First-principles data

According to HSE06 on r2SCAN geometries, an O atom (bonded to 2 In and 1 Ga; 2.73 Å from the defect) at an O vacancy holding one H (charge +1; as H on metal; the missing O was bonded to 1 In and 2 Ga; nearest metals Ga at 2.1 Å, Ga at 2.5 Å, In at 3.1 Å, Ga at 3.2 Å and Ga at 3.6 Å) in a-In-Ga-O (cation ratio In:Ga = 2:1) (remark: such values missed their lab check; a learned potential made the glass) has a nuclear quadrupole coupling constant C_Q of ¹⁷O of 5.27 MHz. According to LAK on r2SCAN geometries, an O atom (bonded to 3 In and 1 Ga; 3.48 Å from the defect) at an O vacancy holding one H (charge -1; as H on metal; the missing O was bonded to 3 In and 1 Ga; nearest metals Ga at 1.4 Å, In at 2.0 Å, In at 2.5 Å, In at 3.6 Å and Ga at 3.9 Å) in amorphous InGaZnO_x (In/Ga/Zn molar ratio 3/1/1) (remark: such values missed their lab check; a learned potential made the glass; metals trap two of the electrons, and in HSE06 such forms are almost never as stable as charge +1) has a nuclear quadrupole coupling constant C_Q of ¹⁷O of 1.97 MHz. At the LAK on r2SCAN geometries level, an O atom (bonded to 2 Ga and 1 Zn; 3.11 Å from the defect) at an O vacancy (charge 0; the missing O was bonded to 2 Ga and 1 Zn; nearest metals Ga at 1.5 Å, Ga at 1.8 Å, Ga at 3.2 Å, Zn at 3.3 Å and Zn at 3.4 Å) in amorphous InGaZnO_x (In/Ga/Zn molar ratio 1/1/2) (remark: such values missed their lab check; a learned potential made the glass; includes a lasting rearrangement of the glass) shows a nuclear quadrupole coupling constant C_Q of ¹⁷O of 4.12 MHz. According to r2SCAN with semicore states, an O atom (bonded to 2 In and 2 Zn at 2.04 to 2.22 Å) in InGaZnO4 (amorphous, low density, 5.53 g/cm³) (sample 2, generated by quenching, no defect introduced) (remark: such values missed their lab check; a learned potential made the glass; the sign means little, as η is near 1) has a nuclear quadrupole coupling constant C_Q of ¹⁷O of 2.84 MHz. At the LAK on r2SCAN geometries level, an O atom (bonded to 4 In; 3.88 Å from the defect) (the higher in coupling of 2 such) at interstitial H (charge -1; as a hydroxyl; nearest metals In at 2.6 Å, In at 2.7 Å, In at 2.8 Å, In at 2.9 Å and In at 3.0 Å) in amorphous In2O3 (a-In2O3) (remark: such values missed their lab check; a learned potential made the glass; metals trap two of the electrons, and in HSE06 such forms are almost never as stable as charge +1; includes a lasting rearrangement of the glass) shows a nuclear quadrupole coupling constant C_Q of ¹⁷O of -1.86 MHz. At the r²SCAN level, an O atom (bonded to 4 In; 3.36 Å from the defect) at interstitial H (charge +1; as a hydroxyl; nearest metals Zn at 2.3 Å, In at 2.6 Å, In at 2.7 Å, In at 2.7 Å and Zn at 3.0 Å) in amorphous InGaZnO_x (In/Ga/Zn molar ratio 5/1/3) (remark: such values missed their lab check; a learned potential made the glass) shows a nuclear quadrupole coupling constant C_Q of ¹⁷O of -1.64 MHz and an electric-field-gradient (EFG) asymmetry η of 0.61. At the HSE06 on r2SCAN geometries level, an O atom (bonded to 3 In; 3.51 Å from the defect) at interstitial H (charge -1; as a hydroxyl; nearest metals In at 2.6 Å, Ga at 2.7 Å, In at 2.7 Å, In at 2.7 Å and In at 2.8 Å) in amorphous InGaZnO_x (In/Ga/Zn molar ratio 10/1/1) (remark: such values missed their lab check; a learned potential made the glass; it may ionize in a larger cell; metals trap two of the electrons, and in HSE06 such forms are almost never as stable as charge +1) shows a nuclear quadrupole coupling constant C_Q of ¹⁷O of 5.27 MHz. At the HSE06 on r2SCAN geometries level, an O atom (bonded to 2 Ga and 1 Zn; 3.38 Å from the defect) at an O vacancy (charge 0; the missing O was bonded to 3 Ga; nearest metals Ga at 1.6 Å, Ga at 1.7 Å, Ga at 2.4 Å, Ga at 2.8 Å and Zn at 3.1 Å) in a-Ga-Zn-O (cation ratio Ga:Zn = 2:1) (remark: such values missed their lab check; a learned potential made the glass; includes a lasting rearrangement of the glass) shows a nuclear quadrupole coupling constant C_Q of ¹⁷O of 5.05 MHz. At the r²SCAN level, an O atom (bonded to 1 In, 1 Ga and 2 Zn; 3.16 Å from the defect) at an O vacancy (charge 0; the missing O was bonded to 1 In, 1 Ga and 2 Zn; nearest metals Ga at 1.7 Å, Zn at 1.9 Å, Zn at 2.0 Å, In at 2.9 Å and Ga at 3.2 Å) in amorphous In-Ga-Zn oxide (In:Ga:Zn = 4:2:3) (remark: such values missed their lab check; a learned potential made the glass) shows a nuclear quadrupole coupling constant C_Q of ¹⁷O of 3.99 MHz and an electric-field-gradient (EFG) asymmetry η of 0.59. According to HSE06 on r2SCAN geometries, an O atom (bonded to 3 In and 2 Zn; 3.44 Å from the defect) at interstitial H (charge +1; as a hydroxyl; nearest metals Zn at 2.3 Å, Zn at 2.4 Å, In at 2.4 Å, Zn at 2.4 Å and In at 2.8 Å) in amorphous In-Zn oxide (In:Zn = 1:2) (remark: such values missed their lab check; a learned potential made the glass) has a nuclear quadrupole coupling constant C_Q of ¹⁷O of 2.29 MHz. According to LAK on r2SCAN geometries, an O atom (bonded to 3 Ga at 1.81 to 2.04 Å) in amorphous InGaZnO_x (In/Ga/Zn molar ratio 1/2/1) (sample 2, generated by quenching, no defect introduced) (remark: such values missed their lab check; a learned potential made the glass) has a nuclear quadrupole coupling constant C_Q of ¹⁷O of 5.15 MHz. According to LAK on r2SCAN geometries, an O atom (bonded to 2 In and 1 Zn; 3.05 Å from the defect) at interstitial H (charge -1; as a hydroxyl; nearest metals Ga at 2.4 Å, Zn at 2.6 Å, In at 2.7 Å, In at 2.7 Å and Zn at 3.0 Å) in amorphous InGaZnO_x (In/Ga/Zn molar ratio 1/3/6) (remark: such values missed their lab check; a learned potential made the glass; metals trap two of the electrons, and in HSE06 such forms are almost never as stable as charge +1; the sign means little, as η is near 1) has a nuclear quadrupole coupling constant C_Q of ¹⁷O of -4.14 MHz. At the HSE06 on r2SCAN geometries level, an O atom (bonded to 2 In and 1 Ga; 2.91 Å from the defect) at an O vacancy (charge 0; the missing O was bonded to 1 In, 1 Ga and 1 Zn; nearest metals Ga at 1.5 Å, In at 1.9 Å, Zn at 2.5 Å, Ga at 3.4 Å and Zn at 3.5 Å) in amorphous In-Ga-Zn oxide (In:Ga:Zn = 2:1:1) (remark: such values missed their lab check; a learned potential made the glass) shows a nuclear quadrupole coupling constant C_Q of ¹⁷O of 3.45 MHz. According to HSE06 on r2SCAN geometries, an O atom (bonded to 3 Ga; 3.76 Å from the defect) at an O vacancy holding one H (charge -1; as H on metal; the missing O was bonded to 3 Ga; nearest metals Ga at 1.7 Å, Ga at 1.9 Å, Ga at 2.2 Å, Ga at 2.7 Å and Ga at 3.2 Å) in amorphous Ga2O3 (a-Ga2O3) (remark: such values missed their lab check; a learned potential made the glass; metals trap two of the electrons, and in HSE06 such forms are almost never as stable as charge +1) has a nuclear quadrupole coupling constant C_Q of ¹⁷O of 6.29 MHz. According to HSE06 on r2SCAN geometries, an O atom (bonded to 1 In, 1 Ga and 1 Zn; 3.76 Å from the defect) at interstitial H (charge -1; as a hydroxyl; nearest metals Ga at 2.4 Å, Zn at 2.5 Å, Zn at 2.5 Å, Ga at 2.8 Å and In at 3.0 Å) in amorphous InGaZnO_x (In/Ga/Zn molar ratio 1/4/1) (remark: such values missed their lab check; a learned potential made the glass; it may ionize in a larger cell; metals trap two of the electrons, and in HSE06 such forms are almost never as stable as charge +1) has a nuclear quadrupole coupling constant C_Q of ¹⁷O of 5.46 MHz. According to HSE06 on r2SCAN geometries, an O atom (bonded to 1 In, 1 Ga and 1 Zn; 3.55 Å from the defect) at an O vacancy holding one H (charge +1; as H on metal; the missing O was bonded to 1 Ga and 2 Zn; nearest metals Zn at 1.9 Å, Ga at 1.9 Å, Zn at 2.3 Å, Zn at 3.5 Å and In at 3.6 Å) in amorphous InGaZnO_x (In/Ga/Zn molar ratio 1/1/4) (remark: such values missed their lab check; a learned potential made the glass) has a nuclear quadrupole coupling constant C_Q of ¹⁷O of 5.25 MHz. According to HSE06 on r2SCAN geometries, an O atom (bonded to 1 In and 3 Zn at 1.89 to 2.26 Å) in a-In-Zn-O (cation ratio In:Zn = 1:1) (sample 4, generated by quenching, no defect introduced) (remark: such values missed their lab check; a learned potential made the glass) has a nuclear quadrupole coupling constant C_Q of ¹⁷O of -2.27 MHz. At the LAK on r2SCAN geometries level, an O atom (bonded to 3 In and 1 Zn; 2.89 Å from the defect) at an O vacancy holding one H (charge +1; as H on metal; the missing O was bonded to 3 In and 1 Zn; nearest metals Zn at 1.8 Å, In at 2.1 Å, In at 2.5 Å, In at 2.6 Å and Zn at 3.6 Å) in amorphous InGaZnO_x (In/Ga/Zn molar ratio 3/1/2) (remark: such values missed their lab check; a learned potential made the glass; the sign means little, as η is near 1) shows a nuclear quadrupole coupling constant C_Q of ¹⁷O of 2.48 MHz. At the LAK on r2SCAN geometries level, an O atom (bonded to 3 In and 1 Zn; to 2 In and 1 Zn without the defect; 3.59 Å from the defect) at an O vacancy (charge +2; the missing O was bonded to 4 In; nearest metals In at 2.4 Å, In at 2.6 Å, In at 2.6 Å, In at 2.7 Å and Ga at 3.8 Å) in amorphous In-Ga-Zn oxide (In:Ga:Zn = 3:2:1) (remark: such values missed their lab check; a learned potential made the glass) shows a nuclear quadrupole coupling constant C_Q of ¹⁷O of 2.95 MHz. At the r²SCAN level, an O atom (bonded to 1 In and 3 Ga; to 3 Ga without the defect; 2.45 Å from the defect) at an O vacancy holding one H (charge -1; as H on metal; the missing O was bonded to 2 In and 1 Ga; nearest metals Ga at 1.8 Å, In at 1.8 Å, In at 2.0 Å, Ga at 3.2 Å and Ga at 3.2 Å) in amorphous In-Ga-Zn oxide (In:Ga:Zn = 1:3:2) (remark: such values missed their lab check; a learned potential made the glass; it may ionize in a larger cell; metals trap two of the electrons, and in HSE06 such forms are almost never as stable as charge +1) shows a nuclear quadrupole coupling constant C_Q of ¹⁷O of 3.63 MHz and an electric-field-gradient (EFG) asymmetry η of 0.49. At the HSE06 on r2SCAN geometries level, an O atom (bonded to 1 In and 2 Ga; 2.67 Å from the defect) at an O vacancy (charge 0; the missing O was bonded to 4 Ga; nearest metals Ga at 1.3 Å, Ga at 1.6 Å, Ga at 2.3 Å, Ga at 2.3 Å and Ga at 3.4 Å) in a-In-Ga-O (cation ratio In:Ga = 1:5) (remark: such values missed their lab check; a learned potential made the glass) shows a nuclear quadrupole coupling constant C_Q of ¹⁷O of 4.61 MHz. At the r²SCAN level, an O atom (bonded to 1 In, 1 Ga and 2 Zn; 2.63 Å from the defect) at interstitial H (charge -1; as H on metal; nearest metals In at 1.9 Å, In at 2.0 Å, In at 2.2 Å, Zn at 2.9 Å and Ga at 3.2 Å) in amorphous InGaZnO_x (In/Ga/Zn molar ratio 2/2/1) (remark: such values missed their lab check; a learned potential made the glass; usually not the lowest form at this charge) shows a nuclear quadrupole coupling constant C_Q of ¹⁷O of -2.91 MHz and an electric-field-gradient (EFG) asymmetry η of 0.54.